{"compound": "V_As near the Al0.25Ga0.75As/GaAs(001) interface, with the Al0.25Ga0.75As pseudomorphic", "system": "6.4 Å deep in GaAs, measured from interface 1, 4-fold coordinated by Ga", "method": "HISS", "remark": "one site in one model; a metastable level in HSE06; the same calculation in HSE06 missed its lab check", "transition level above valence band of GaAs (+3/+2) [eV]": 0.27, "transition level above valence band of GaAs (+2/+1) [eV]": 0.07, "transition level above valence band of GaAs (+1/0) [eV]": 1.01, "transition level above valence band of GaAs (0/-1) [eV]": 0.92}
{"compound": "As vacancy–O complex in the interface region of Al2O3 on the As-terminated (001) surface of GaAs", "system": "0.7 Å beneath the top (001) surface of GaAs, As-terminated, in contact with Al2O3, interface 1", "method": "TASK", "remark": "one site in one model; a metastable level in HSE06; the same calculation in HSE06 missed its lab check", "transition level above valence band of GaAs (+1/0) [eV]": 0.61, "transition level above valence band of GaAs (0/-1) [eV]": 0.15}